formula  space group  theory  remark  result
Sn2N2S  P63/mmc  DFT-PBEsol  without LO-TO splitting  highest zone-center phonon 571 cm⁻¹
LuTaO4 (lutetium tantalate)  Pnc2  DFT (LDA)  doubtful: it includes the strain energy of another functional's geometry  formation energy -3.66 eV per atom